| Formula | Case | Functional | Remark | Result |
|---|---|---|---|---|
| interstitial O near the interface of SiO2 on the polar faces of Al0.25Ga0.75N | 5.1 Å into the Al0.25Ga0.75N from interface 2, the N face, (000-1), of Al0.25Ga0.75N against SiO2, bonded to 2 Al + 2 Ga at charge +2, bonded to 3 Al at charge -2 | HSE06 | one site in one model; a metastable level; this method missed its lab check; includes rebonding | E_T,vert(-1→0) − E_V(Al0.25Ga0.75N) 0.54 eV; relaxation energy after the vertical transition from charge -1 to 0 2.72 eV; mass-weighted displacement ΔQ between charge states 0 and -1 14.7 amu^½ Å |
| N vacancy close to the Al0.25Ga0.75N(0001)/Al2O3 interface | 3.5 Å into the Al0.25Ga0.75N from interface 2 (N-face (000-1) Al0.25Ga0.75N against Al2O3), site bonded to 4 Ga | HSE06 | one site in one model; a metastable level; this method missed its lab check | E_T,vert(0→-1) − E_V(Al0.25Ga0.75N) 4.14 eV; relaxation energy after the vertical transition from charge 0 to -1 0.82 eV; E_T,vert(-1→0) − E_V(Al0.25Ga0.75N) 2.47 eV; relaxation energy after the vertical transition from charge -1 to 0 0.84 eV; mass-weighted displacement ΔQ between charge states 0 and -1 2.9 amu^½ Å |
| Al vacancy near the interface of Si3N4 on polar Al0.25Ga0.75N surfaces | at 5.8 Å into Al0.25Ga0.75N off interface 1, the Al0.25Ga0.75N (0001) metal-polar face bordering Si3N4, with bonds to 4 N | HSE06 | one site in one model; this method missed its lab check | E_T,vert(0→-1) − E_V(Al0.25Ga0.75N) 2.13 eV; relaxation energy after the vertical transition from charge 0 to -1 0.63 eV; E_T,vert(-1→0) − E_V(Al0.25Ga0.75N) 0.99 eV; relaxation energy after the vertical transition from charge -1 to 0 0.51 eV; mass-weighted displacement ΔQ between charge states 0 and -1 1.9 amu^½ Å |